| Crystal | Case | Method | Remark | Energy change from the bare film (per H2O taken up, negative if favorable) [eV] |
|---|---|---|---|---|
| freestanding (010)-oriented nonpolar Pbcn ZrO$_2$ thin film with a thickness of 6 cation layers | reference cell for hkl: 5.0 × 5.6 × 5.2 Å, adsorbate loading per face: 2 H$_2$O per 26 Å² | HSE06 on r2SCAN+rVV10 geometries | the same calculation in r2SCAN+rVV10 missed its lab check; the Pbcn crystal isn't quite a minimum; the bare film is only metastable; it may have no barrier to the lower form; only metastable | -1.969 |